We ran HSE06 on hexagonal elpasolite Cs2NaAlF6 (space group R-3m) and found that its computed band gap is 9.20 eV.

When FeNb4P (space group P4/mcc, tetragonal) is calculated with r2SCAN, the heat of formation is -0.36 eV per atom.

We ran r2SCAN on an aluminum interstitial (Al_i) in Ruddlesden–Popper Ba3O7Zr2 and found that its ΔV on adding one Al atom is 23.2 Å³ and its total magnetic moment of the cell with one extra Al atom relative to the pristine cell is 0.00 Bohr magnetons.

We ran r2SCAN on Sb2SiV4 (space group I4/mcm, tetragonal) and found that its maximum local moment m_max is 1.49 Bohr magnetons, its μ0M is 0.00 T, its abs((N_↑ − N_↓)/(N_↑ + N_↓)) at EF is 0.00 % and its min(E_non-FM) − EFM is -89 meV per magnetic atom.